{"formula": "low-density amorphous structure of InGaZnO4 at 5.53 grams per cubic centimetre", "case": "O atom (bonded to 1 Ga and 2 Zn; 2.83 Å from the defect) at an O vacancy holding one H (charge +1; as H on metal; the missing O was bonded to 2 In and 1 Ga; nearest metals Ga at 2.0 Å, In at 2.1 Å, In at 2.7 Å, Ga at 3.0 Å and Zn at 3.3 Å)", "xc": "r²SCAN", "remark": "not checked against measurements; a learned potential made the glass; without the cell's charged background, about 0.2 eV higher per unit of positive charge; with the core hole its sign may differ", "initial-state O 1s core-level binding energy shift relative to the O average in the defect-free film [eV]": 0.01, "O 1s binding energy shift without final-state effects, relative to the same atom in the absence of the defect [eV]": 0.12}
{"formula": "amorphous In-Ga-Zn oxide (In:Ga:Zn = 1:3:2)", "case": "O atom (bonded to 1 In and 2 Ga; 2.44 Å from the defect) at interstitial H (charge -1; as a hydroxyl; nearest metals Ga at 2.4 Å, Zn at 2.6 Å, In at 2.9 Å, Zn at 3.0 Å and Zn at 3.0 Å)", "xc": "r²SCAN", "remark": "not checked against measurements; a learned potential made the glass; metals trap two of the electrons, and in HSE06 such forms are almost never as stable as charge +1; includes a lasting rearrangement of the glass; without the cell's charged background, about 0.2 eV higher per unit of positive charge; with the core hole its sign may differ", "initial-state O 1s core-level binding energy shift relative to the O average in the defect-free film [eV]": 0.14, "O 1s binding energy shift without final-state effects, relative to the same atom in the absence of the defect [eV]": 0.22}
{"formula": "a-InGaZnO (In:Ga:Zn = 5:1:3)", "case": "O atom (bonded to 2 In and 2 Zn; 3.35 Å from the defect) at an O vacancy holding one H (charge +1; as H on metal; the missing O was bonded to 2 In and 1 Zn; nearest metals In at 2.1 Å, In at 2.1 Å, Zn at 2.2 Å, In at 3.2 Å and Zn at 3.2 Å)", "xc": "r²SCAN", "remark": "not checked against measurements; a learned potential made the glass; without the cell's charged background, about 0.2 eV higher per unit of positive charge; with the core hole its sign may differ", "initial-state O 1s core-level binding energy shift relative to the O average in the defect-free film [eV]": 0.26, "O 1s binding energy shift without final-state effects, relative to the same atom in the absence of the defect [eV]": 0.07}
{"formula": "a-InGaZnO (In:Ga:Zn = 2:2:1)", "case": "O atom (bonded to 2 In, 1 Ga and 1 Zn; 3.96 Å from the defect) at interstitial H (charge +1; as a hydroxyl; nearest metals Ga at 2.3 Å, Zn at 2.6 Å, Ga at 2.9 Å, In at 3.1 Å and Ga at 3.2 Å)", "xc": "r²SCAN", "remark": "not checked against measurements; a learned potential made the glass; includes a lasting rearrangement of the glass; without the cell's charged background, about 0.2 eV higher per unit of positive charge; with the core hole its sign may differ", "initial-state O 1s core-level binding energy shift relative to the O average in the defect-free film [eV]": 0.15, "O 1s binding energy shift without final-state effects, relative to the same atom in the absence of the defect [eV]": 0.07}
{"formula": "a-InGaZnO (In:Ga:Zn = 1:1:2)", "case": "O atom (bonded to 2 Ga and 1 Zn; 3.45 Å from the defect) at interstitial H (charge -1; as H on metal; nearest metals Ga at 1.6 Å, Ga at 2.4 Å, In at 2.4 Å, Zn at 2.5 Å and Zn at 3.2 Å)", "xc": "r²SCAN", "remark": "not checked against measurements; a learned potential made the glass; usually not the lowest form at this charge; without the cell's charged background, about 0.2 eV higher per unit of positive charge; with the core hole its sign may differ", "initial-state O 1s core-level binding energy shift relative to the O average in the defect-free film [eV]": -0.10, "O 1s binding energy shift without final-state effects, relative to the same atom in the absence of the defect [eV]": -0.03}
{"formula": "amorphous In-Zn mixed oxide with a molar In-to-Zn ratio of 2:1", "case": "O atom (of a hydroxyl; neighbours Zn at 2.08 Å (which has 5 O), In at 2.24 Å (5 O), Zn at 2.26 Å (5 O); H at 0.980 Å; 0.98 Å from the defect) at interstitial H (charge -1; as a hydroxyl; nearest metals Zn at 2.5 Å, Zn at 2.6 Å, In at 2.6 Å, In at 2.6 Å and In at 2.8 Å)", "xc": "r²SCAN", "remark": "not checked against measurements; a learned potential made the glass; it may ionize in a larger cell; metals trap two of the electrons, and in HSE06 such forms are almost never as stable as charge +1; includes a lasting rearrangement of the glass; without the cell's charged background, about 0.2 eV higher per unit of positive charge; with the core hole its sign may differ", "initial-state O 1s core-level binding energy shift relative to the O average in the defect-free film [eV]": 0.50, "O 1s binding energy shift without final-state effects, relative to the same atom in the absence of the defect [eV]": 0.59}
{"formula": "amorphous In-Ga-Zn oxide (In:Ga:Zn = 3:1:2)", "case": "O atom (bonded to 3 In and 1 Zn; 3.22 Å from the defect) at interstitial H (charge -1; as a hydroxyl; nearest metals Zn at 2.4 Å, Zn at 2.4 Å, Zn at 2.6 Å, In at 2.6 Å and In at 2.7 Å)", "xc": "r²SCAN", "remark": "not checked against measurements; a learned potential made the glass; it may ionize in a larger cell; metals trap two of the electrons, and in HSE06 such forms are almost never as stable as charge +1; without the cell's charged background, about 0.2 eV higher per unit of positive charge; with the core hole its sign may differ", "initial-state O 1s core-level binding energy shift relative to the O average in the defect-free film [eV]": 0.88, "O 1s binding energy shift without final-state effects, relative to the same atom in the absence of the defect [eV]": 0.07}
{"formula": "non-crystalline In2O3", "case": "O atom (bonded to 4 In; 2.76 Å from the defect) at interstitial H (charge -1; as a hydroxyl; nearest metals In at 2.4 Å, In at 2.5 Å, In at 2.6 Å, In at 2.8 Å and In at 3.1 Å)", "xc": "r²SCAN", "remark": "not checked against measurements; a learned potential made the glass; the structure isn't a minimum in HSE06; metals trap two of the electrons, and in HSE06 such forms are almost never as stable as charge +1; includes a lasting rearrangement of the glass; without the cell's charged background, about 0.2 eV higher per unit of positive charge; with the core hole its sign may differ", "initial-state O 1s core-level binding energy shift relative to the O average in the defect-free film [eV]": -0.17, "O 1s binding energy shift without final-state effects, relative to the same atom in the absence of the defect [eV]": -0.03}